Calculated properties

We ran r2SCAN+rVV10 on a full inhibitor layer of CF3COOH (bound by CF3COOH + OH* → C2O2F3* + H2O) on a-SiO2 (4.1 OH/nm²) (1.45 nm² slab cell, inhibitor loading 3.4 molecules/nm²) (remark: one patch of a glass that a learned potential made; the slab has a lower form) and found that its mean length of the O-Si bonds to the surface is 1.66 Å, its mean Bader charge of a molecule's largest adsorbed fragment is -0.85 e and its change in the cell's dipole moment from the uninhibited surface (positive if its positive end points outward) is -0.45 e Å.
We ran r2SCAN+rVV10 on a full inhibitor layer of butanoic acid (bound by nPrCOOH + NH2* → C4H7O2* + NH3) on a-Si3N4 surface bearing 4.3 NH2 groups and 4.3 NH groups per nm² (1.16 nm² slab cell, inhibitor loading 4.3 molecules/nm²) (remark: one patch of a glass that a learned potential made; the slab has a lower form) and found that its mean length of the O-Si bonds to the surface is 1.67 Å, its mean Bader charge of a molecule's largest adsorbed fragment is -0.86 e and its change in the cell's dipole moment from the uninhibited surface (positive if its positive end points outward) is -0.38 e Å.